DFT results

With r2SCAN+rVV10 shifted to the HSE06 gap, we obtain for monoclinic C11H9BrO4 (P21, No. 4) an index of refraction at 589 nm along a principal axis tilted 20° from a of 1.66, a refractive index nb at 589 nm of 1.87 and a n(589 nm) at 26° from c of 2.56.

With r2SCAN+rVV10 shifted to the HSE06 gap, we obtain for Li2NpSn3Se6 (C2/m) a refractive index at 589 nm in a direction 4° from the b axis of 3.11, an index of refraction at 589 nm along a principal axis tilted 7° from a of 3.20 and a n(589 nm) nearly ⊥ ab of 3.32.

Calculations on tetragonal TlCs2IF2 (P4/mmm, No. 123) with r2SCAN+rVV10 shifted to the HSE06 gap yield a real part of the refractive index at 589 nm with the electric field perpendicular to c of 1.83 and a refractive index n in the crystallographic c direction at λ = 589 nm of 2.02.

With r2SCAN+rVV10 shifted to the HSE06 gap, we obtain for KBa4Sb3O (I4/mcm) a real part of the refractive index at 589 nm with the electric field perpendicular to c of 3.26 and a refractive index n in the crystallographic c direction at λ = 589 nm of 3.10.

Calculations on beta-Mg3As2 (P-3m1, No. 164) with r2SCAN shifted to the HSE06 gap yield a real part of the refractive index at 589 nm with the electric field perpendicular to c of 3.39 and a refractive index n in the crystallographic c direction at λ = 589 nm of 3.63.

With r2SCAN shifted to the HSE06 gap, we obtain for orthorhombic PtCuPS2 (Cmc21, No. 36) a refractive index at 589 nm for light polarized along a of 3.70, a refractive index nb at 589 nm of 4.51 and a refractive index n in the crystallographic c direction at λ = 589 nm of 4.27.

With r2SCAN+rVV10 shifted to the HSE06 gap, we obtain for SrCaSn2Te4 (P2/m) a refractive index n for 589 nm light polarised normal to (001) of 3.87, a refractive index nb at 589 nm of 4.36 and a refractive index at 589 nm for light polarized along a of 4.38.

Calculations on triclinic C20H20N4O18Tb2 (P-1, No. 2) with r2SCAN+rVV10 shifted to the HSE06 gap yield an index of refraction at 589 nm along a principal axis tilted 24° from a of 1.60, a refractive index at 589 nm in a direction 40° from the b axis of 1.85 and a n(589 nm) at 34° from c of 2.00.

Calculations on rhombohedral TbCe3Rb4S8 (R-3m, No. 166) with r2SCAN+rVV10 shifted to the HSE06 gap yield a real part of the refractive index at 589 nm with the electric field perpendicular to c of 2.10 and a refractive index n in the crystallographic c direction at λ = 589 nm of 1.99.

With r2SCAN shifted to the HSE06 gap, we obtain for orthorhombic AgBa2F8 (Immm, No. 71) a refractive index at 589 nm for light polarized along a of 1.58, a refractive index nb at 589 nm of 1.99 and a refractive index n in the crystallographic c direction at λ = 589 nm of 1.91.

With r2SCAN shifted to the HSE06 gap, we obtain for tetragonal InAsO4 (I41/a, No. 88) a real part of the refractive index at 589 nm with the electric field perpendicular to c of 2.01 and a refractive index n in the crystallographic c direction at λ = 589 nm of 1.97.

With r2SCAN+rVV10 shifted to the HSE06 gap, we obtain for monoclinic InYBr4 (C2/m, No. 12) a refractive index at 589 nm nearly normal to the bc plane of 2.02, a refractive index nb at 589 nm of 2.09 and a n(589 nm) at 3° from c of 2.22.

With r2SCAN+rVV10 shifted to the HSE06 gap, we obtain for monoclinic H2BOF3·H2O (P21/c, No. 14) a refractive index nb at 589 nm of 1.39, an index of refraction at 589 nm along a principal axis tilted 3° from a of 1.40 and a n(589 nm) nearly ⊥ ab of 1.42.

With r2SCAN shifted to the HSE06 gap, we obtain for orthorhombic Ca5As2OS (Cmc21, No. 36) a refractive index at 589 nm for light polarized along a of 2.92, a refractive index nb at 589 nm of 2.74 and a refractive index n in the crystallographic c direction at λ = 589 nm of 2.86.

With r2SCAN+rVV10 shifted to the HSE06 gap, we obtain for C13H10Cl2N2O (P-1) a n(589 nm) at 28° from c of 1.54, a n(589 nm) at 63° from c of 2.03 and an index of refraction at 589 nm along a principal axis tilted 40° from a of 2.11.

With r2SCAN+rVV10 shifted to the HSE06 gap, we obtain for SrSn4Te6 (P1) a n(589 nm) at 31° from c of 2.43, an index of refraction at 589 nm along a principal axis tilted 15° from a of 4.38 and a refractive index at 589 nm in a direction 15° from the b axis of 4.53.